Simulation summary

compound	space group	functional	ordinary index n_o at 589 nm (E ⊥ c)	refractive index n in the crystallographic c direction at λ = 589 nm
Y2(SeO3)3	P63/m	r²SCAN shifted to the HSE06 gap	1.70	1.78